First-principles data

rev-vdW-DF2 run on Co2 supported on trimethylsilylated α-cristobalite SiO2(101) with OSiMe3 and OH surface densities of 2.4 and 2.4 nm⁻², respectively, lowest form found, unreacted with the surface (remark: the same calculation in r2SCAN+rVV10 missed its lab check; an atom lies within the surface; rests on an intact structure that is metastable against reacting with the surface) finished: per-atom energy with the bulk metal as zero = 3.33 eV, per-atom atomization energy of the supported cluster, to free atoms and the bare surface = 1.84 eV